First-principles data

## Ba2IrAl in R3m
r2SCAN meta-GGA results
ΔHf: -0.43 eV/atom

## KNb3S6 in P21/m
DFT (PBEsol) results
ΔHf: -1.27 eV/atom

## Li6Tl2P in P-3m1
r2SCAN meta-GGA results
ΔHf: -0.41 eV/atom

## Mg2InTe2I3 in P3m1
r2SCAN+rVV10 results
ΔHf: -0.94 eV/atom

## Bi12PoO20 in I23
r2SCAN meta-GGA results
ΔHf: -1.24 eV/atom

## rubidium hydroxide in Cmc21
r2SCAN meta-GGA results
ΔHf: -1.41 eV/atom
experiment: RbOH (P21/m): formation enthalpy -418.2 kJ/mol, or -1.445 eV/atom (298.15 K)

## Chevrel LiMo6S8
DFT (PBEsol) results
ΔHf: -0.85 eV/atom

## IrAsSe in P213
r2SCAN meta-GGA results
ΔHf: -0.61 eV/atom

## Li2BeBrCl3 in R-3
r2SCAN meta-GGA results
ΔHf: -1.77 eV/atom

## TlGaNH in P3m1, no spin
HSE06+D3 results
ΔHf: -0.12 eV/atom

## Na2GaAlSi2 in P-6m2
r2SCAN+rVV10 results
ΔHf: -0.08 eV/atom

## PbSm3Ga5O14 in P3
r2SCAN meta-GGA results
ΔHf: -2.50 eV/atom

## NaTaN2 in R-3m
r2SCAN meta-GGA results
ΔHf: -1.12 eV/atom

## Nd3Gd(BO3)4 in P1
r2SCAN meta-GGA results
ΔHf: -3.29 eV/atom

## thorium dichloride in P-3m1
rev-vdW-DF2 results
ΔHf: -1.97 eV/atom

## RbAu in I41/amd
r2SCAN meta-GGA results
ΔHf: -0.32 eV/atom